Nb segregated at the Σ5 (210)[001] symmetric tilt grain boundary in fcc Ir, one solute atom per 0.83 nm² by GGA-PBEsol (remark: the same calculation in r2SCAN missed its lab check) -> lowest segregation energy, referenced to a substitutional site in bulk Ir (negative values favour segregation) -0.27 eV